Simulation summary

formula	space group	system	functional	remark	result
alpha-cristobalite SiO2	-	palladium dopant on a silicon site, 1 in 8	DFT (PBEsol)	-	substitution energy 10.31 eV
GaIn5As5Sb	Cm, monoclinic	neutral lithium at an interstitial site, 36-atom cell, from the pure elements	DFT (r2SCAN)	doubtful	formation energy -0.23 eV
Cd2HgTe3	Imm2	(100) surface, 9.2 Å film	MS-B86bl	-	ionization energy 5.10 eV
TiNiGe	-	(110) film, about 8 Å thick (on the ordered crystal's own axes), with Sn for the outermost Ge	DFT (r2SCAN)	-	density of states within about 0.2 eV of the Fermi level 0.505 states/eV per atom